1. cubic Ir (Fm-3m), Si_Ir–O_Ir pair (with O off-center), 108-site supercell, 1.70 Å apart, on lattice sites 2.72 Å apart, sharing no host neighbours, O beside 2 Ir: r2SCAN change in relaxation volume upon pair formation 0.5 Å^3, largest displacement among the host lattice atoms 0.13 Å, Si Bader charge 1.62 e, shortest Si-Ir interatomic distance 2.51 Å, distance of the silicon atom from its nominal lattice position 0.26 Å, O Bader charge -1.19 e
2. bare Cu(100), ordered monolayer of the sulfonic acid C6H6O3S (R-SO3H → RSO3* + ½ H2, R = phenyl): rev-vdW-DF2 (remark: this kind of calculation missed its lab check) packing density with the lowest energy per molecule among 3.94, 4.51 and 5.26 3.94 molecules/nm²
3. gas-phase dissociative ionization e⁻ + BMe3(PMe3) → BMe2(PMe3)⁺ + CH3 + 2 e⁻: ωB97M-V//ωB97X-D3(BJ) (remark: not checked against measurements) 0 K thermochemical threshold energy 8.38 eV
4. alpha-Al2O3 (R-3c), interstitial Ni, net spin 2 μB at charge +2 and 1 μB at charge +1: HSE06 double donor level (2+/+) above E_v 4.48 eV, double donor level (2+/+) below E_c 3.63 eV
5. HF/hydroxylated m-ZrO2(001), θ(HF) = 5.6 nm⁻², bridging OH before adsorption 7.5 nm⁻², reaction HF(g) → HF(surface, split or whole), 1.07 nm² cell: HSE06//r2SCAN+rVV10 (remark: not checked against measurements; a lower structure may exist; a rebuilt layer, which a real surface needn't reach) coverage-averaged reaction energy, 0 → this coverage -1.23 eV, avg. reaction energy, initial coverage 3.7 nm⁻², final coverage as stated -1.18 eV
6. H-passivated Si(100)-2×1 surface made up of H–Si–Si–H dimers, loss peak (mostly the Si-H stretch of SiH bonded to three Si) in the infrared difference spectrum (after less before, reacting groups only, field normal to the surface, 20 cm-1 line width) of the step Si-H* + Ir(acac)3 → Si-Ir(acac)2* + Hacac, 1.2 nm² cell: r2SCAN+rVV10 (remark: not checked against measurements; the product may have lower forms) IR intensity loss per cell (equivalent single line of the same peak height) 88 km/mol
7. bixbyite In2O3 (Ia-3), N on O's site next to a vacancy of O, net spin 1 μB at charge +2 and 0 μB at charge +1, in a metastable form at charge +1: r2SCAN (remark: one charge is never the lowest (negative U); this method missed its lab check) double donor level (2+/+) above E_v 0.53 eV, double donor level (2+/+) below E_c 1.13 eV
8. Si2CN4 (Aea2), Pt on Si's site: G0W0 from r2SCAN + r2SCAN relaxation energies (remark: not converged with the cell's size; spin-orbit coupling matters here, and is left out; less sure for a partly filled d or f shell; a charge may not be stable; the carriers may be the host's own; the host's gap may be too narrow; a doubtful quasiparticle; not checked against measurements) double donor level (2+/+) above E_v 0.17 eV
9. amorphous In-Ga-Zn oxide (In:Ga:Zn = 2:1:3), O atom (bonded to 1 In, 1 Ga and 2 Zn; 3.94 Å from the defect) at an O vacancy holding two H (charge +2; as one H on metal and a hydroxyl; the missing O was bonded to 2 In and 2 Zn; nearest metals In at 2.1 Å, In at 2.2 Å, Zn at 2.6 Å, Zn at 3.1 Å and Zn at 3.2 Å): r2SCAN (remark: such values missed their lab check; a learned potential made the glass) ¹⁷O C_Q 3.22 MHz, EFG tensor asymmetry 0.22
10. bare AlN(10-10), surface N atom (bonded to 3 Al, and to Ti of the adsorbate; 0.1 Å above the adsorbate-free surface's top heavy atom) beside the adsorbed product of the step TiCl4 → TiCl3* + Cl*, coverage 1.08 per nm²: r2SCAN+rVV10 (remark: the product may have lower forms) length of the shortest nitrogen–aluminum bond 1.85 Å, largest bond length d(N–Al) 1.98 Å, length of the N-Ti bond to the adsorbed species 2.13 Å
11. bare hexagonal La2O3(0001), ordered monolayer of the phosphonic acid C12H27O3P (R-PO(OH)2 → RPO3H* + H*, R = dodecyl, H* on a surface anion), 3.74 molecules per nm², 2 per cell: rev-vdW-DF2 (remark: this kind of calculation missed its lab check; such changes were mostly too negative; protons moved, so the layer isn't quite the equation's product; includes a rearrangement of the surface) vacuum level shift ΔE_vac on coating, excluding band bending -0.23 eV
12. Ga-Zn-O in the amorphous phase (Ga:Zn at. ratio 1:2), O atom (bonded to 2 Ga and 1 Zn at 1.84 to 2.02 Å), defect-free, quenched sample 7: LAK on r2SCAN geometries (remark: such values missed their lab check; a learned potential made the glass) ¹⁷O C_Q 4.28 MHz
13. polar orthorhombic (Pca21) HfO2 with Eu on 18.8% of the cation sites and compensating vacancies on 4.69% of the O sites, stress-free, one quasi-random Hf26Eu6O61 cell: r2SCAN+rVV10 (remark: the polar phase is strongly distorted; a more distorted form of the stress-free polar phase is lower) mean q_B(Eu) 2.21 e, mean q_B(Hf) 2.72 e, mean q_B(O) -1.38 e
14. otherwise clean Si(001)-2×1 with one C atom replacing the atom at the nearest equivalent top site not bonded to the site, reaction SiH2Cl* → SiHCl* + H* (decomposition of an adsorbed fragment; the group's H moves to a surface Si atom that is three or more bonds from its site, and its Si atom bonds to a surface C atom that is two bonds from its site) at the two atoms of one dimer (Si-SiH2Cl and Si-Cl), 2.36 nm² cell: transition-state theory on HSE06-D3(BJ)//r2SCAN+rVV10 (remark: r2SCAN+rVV10 missed its lab check on barriers; a lower path may exist; its electronic state is in doubt; the reference surface relaxed to a lower form) log10 of the rate constant in s⁻¹ at 400 °C 0.7, log10 of the rate constant in s⁻¹ at 600 °C 3.4
15. Ru(0001) covered by a quarter monolayer of hcp-hollow O in a (2×2) structure, band of the antisymmetric deformation of CH3 bonded to Pt (4 modes per cell) at the reacting site after the step Pt(MeCp)Me3 → Pt(MeCp)Me2* + Me*, 1.0 nm² cell: rev-vdW-DF2 (remark: not checked against measurements; the product may have lower forms) IR band intensity per simulation cell (electric field along the surface normal) 2.4 km/mol
16. bare (001) surface of monoclinic HfO2, surface Hf atom (bonded to 6 O, and to F of the adsorbate; 1.2 Å below the adsorbate-free surface's top heavy atom) beside reacted NF3 (split into N (on O) and 3 × F (on Hf)), coverage 0.95 per nm²: HSE06 ΔSCF on r2SCAN+rVV10 geometries (remark: its lab check passed, but had no case like this; the surface is metastable, as it has a lower form; its calibration, in a metal, may not carry over; other products may be lower; less sure for a transition metal in a compound) BE(Hf 4f7/2) relative to E_vac of the surface prior to adsorption (single-line experimental calibration) 22.22 eV
17. α-cristobalite SiO2(101) with a single-silanol density of 4.9 nm⁻², band of the torsion of CH3 bonded to C (one mode per cell) at the reacting site after the step O-H* + Si(nPr)Cl3 → O-Si(nPr)Cl2* + HCl, 1.6 nm² cell: PBEsol (remark: not checked against measurements; the product may have lower forms; less sure, as it couples to atoms that were held; rough, from few k-points) infrared intensity per cell, sum of the two in-plane polarizations 0.3 km/mol
18. a-InGaZnO (In:Ga:Zn = 10:1:1), O atom (bonded to 3 In and 1 Ga at 1.91 to 2.30 Å), defect-free, quenched sample 6: LAK on r2SCAN geometries (remark: such values missed their lab check; a learned potential made the glass) ¹⁷O C_Q 3.19 MHz
19. dissociation of adsorbed Mo(NH3)P(PF3)2 into adsorbed Mo(NH3)(PF3)2 and P on Mo/N-terminated β-Mo2N(001): harmonic transition-state theory on RPBE//rev-vdW-DF2 (remark: only an estimate, as no saddle converged) log10(k_f/s⁻¹) at 200 °C 6.5, log10(k_f/s⁻¹) at 300 °C 7.5, log10(k_f/s⁻¹) at 400 °C 8.2, 300 °C reverse rate constant per site at unit coverages, log10(k/s⁻¹) 11.6
20. one additional O atom incorporated in an amorphous Ru46W28N26 matrix, in one cell, at the highest saddle of the easiest endless path, with nearby atoms W 1.95, Ru 1.98, Ru 2.00 Å away: r2SCAN (remark: a learned potential made the glass) q_Bader(O) -1.00 e, approximate partial volume of O 10.9 Å^3, largest single-atom displacement in the host matrix (species: N) 0.35 Å
21. HfF4(100), ligand transfer F* + In(CH3)3 → CH3* + InF(CH3)2, which hands CH3 to a top Hf atom (originally bonded to 6 F), 1.52 nm² cell: rev-vdW-DF2//r2SCAN+rVV10 (remark: not checked against measurements) lowest bound-state energy found, referenced to the separated reactants -1.31 eV, ΔE_rxn from the most strongly bound state found to the separated products 2.27 eV
22. MoN (Pnma), Cl migration by the interstitial mechanism, at rest Cl takes a site of N and pushes that atom out, at the highest saddle for diffusion in three dimensions, Cl next to 4 Mo and 5 N, host Mo/N displaced off the lattice sites: r2SCAN Cl Bader charge -0.53 e, V_Bader(Cl) 13.1 Å^3
23. orthorhombic TiSi2 (Fddd), hafnium atoms randomly occupying titanium lattice sites, 6.2 per 100 lattice sites, or 19% of the Ti sites: PBEsol DOS at E_F 0.38 states/(eV atom)
24. cubic NiAl (Pm-3m), isolated [100] nanowire with a diameter of 2.33 nm, made, 104 atoms per repeat, as Al52Ni52, 300 K, current along the wire: RPBE on rescaled r2SCAN geometries (remark: not checked against measurements) ballistic Landauer conductance 41.7 G₀, ballistic electrical conductance divided by cross-section area 0.732 ×10¹⁵ S/m², per-area ballistic conductance ratio (G/A)/(G/A)_bulk 0.758, conductivity ratio σ/σ_bulk assuming equal, constant relaxation times 0.436
25. a-InGaZnO (In:Ga:Zn = 4:1:1), O atom (bonded to 3 In; 2.78 Å from the defect) at an O vacancy holding one H (charge +1; as H on metal; the missing O was bonded to 3 In; nearest metals In at 2.1 Å, In at 2.2 Å, In at 2.9 Å, In at 3.7 Å and In at 3.7 Å): r2SCAN (remark: not checked against measurements; a learned potential made the glass; without the cell's charged background, about 0.2 eV higher per unit of positive charge; with the core hole its sign may differ) ΔE_B(O 1s, initial state) with respect to the pristine-film O average -0.26 eV, initial-state O 1s core-level binding energy shift relative to the same atom in the defect-free structure 0.30 eV
26. bare (110) surface of rutile SnO2, reaction Sn(SCH3)* + CH3SH(g) → Sn(SCH3)2* + H* (on O) at a top Sn atom (originally bonded to 5 O), 1.29 nm² cell: RPBE//r2SCAN+rVV10 (remark: not checked against measurements; a state may be metastable; sensitive to the slab's thickness) ΔE_uptake of the ligand 0.06 eV
27. H-covered Ge(110), reaction GaCl3(g) + H* → GaCl2* + HCl(g) (exchange with a surface group; the two bonds swap partners) at a surface Ge atom, 1.36 nm² cell: rev-vdW-DF2//r2SCAN+rVV10 (remark: not checked against measurements) adsorption energy prior to reaction, negative for binding -0.65 eV, E(separated products) − E(separated reactants) -0.01 eV, energy change from separated reactants to products still adsorbed on the surface -0.23 eV, product desorption energy 0.23 eV
28. perovskite BaTiO3 with 2 Na for Ba and 2 Nb for Ti in 8 formula units, one quasi-random cell, stress-free: HSE06 on r2SCAN+rVV10 geometries (remark: not checked against measurements) total energy relative to the perovskite end members (0.75 BaTiO3 + 0.25 NaNbO3) 60.7 meV per formula unit
29. the reaction MoO2I* → MoO2* + I* on Si-terminated Mo5Si3(110): r2SCAN+rVV10//rev-vdW-DF2 (remark: this method puts whole depositions too far uphill) energy change of the surface reaction, each species adsorbed on its own 0.18 eV
30. near-interface Si dangling bond backed by three Si, HfO2 on Si(001), 0.7 Å into the Si from interface 2, the lower (001) face of Si against HfO2, total charge 0, reaction: Si-H → H in one of that atom's back bonds: r2SCAN + transition-state theory with a kT/h prefactor (remark: one path at one site in one model; the same calculation in HSE06 missed its lab check) base-10 logarithm of the zero-point-corrected forward rate in s⁻¹ at 125 °C -2.3, base-10 logarithm of the zero-point-corrected forward rate in s⁻¹ at 400 °C 4.2
31. a-InGaZnO (In:Ga:Zn = 1:3:2), Ga atom (with a share of the trapped electrons; neighbours O at 1.84, 1.95 and 2.05 Å; nearest metal Zn at 2.45 Å; 1.38 Å from the defect) at an O vacancy (charge 0; the missing O was bonded to 1 Ga and 3 Zn; nearest metals Zn at 1.2 Å, Ga at 1.4 Å, Zn at 3.0 Å, Zn at 3.2 Å and Ga at 3.2 Å): r2SCAN (remark: not checked against measurements; a learned potential made the glass; includes a lasting rearrangement of the glass; with the core hole its sign may differ) ΔE_B(Ga 1s, initial state) with respect to the pristine-film Ga average -0.23 eV, initial-state Ga 1s core-level binding energy shift relative to the same atom in the defect-free structure -0.01 eV
32. β-Ga2O3 (C2/m), magnesium–silicon complex (MgGa–SiGa), in its lowest form at each charge: HSE06 (remark: the supercell may bias an open shell's anisotropy; not checked against measurements) CTL (+1/0) referenced to the valence band edge, cell volume changed hydrostatically by -1.5% 0.470 eV, CTL (+1/0) referenced to the valence band edge, cell volume changed hydrostatically by +1.5% 0.510 eV, defect level E(+1/0) − E_v, (001) biaxial strain of -2% 0.468 eV, defect level E(+1/0) − E_v, (001) biaxial strain of +2% 0.410 eV, ε(+1/0) − E_VBM under [100] uniaxial stress at -1% strain 0.492 eV, ε(+1/0) − E_VBM under [100] uniaxial stress at +1% strain 0.485 eV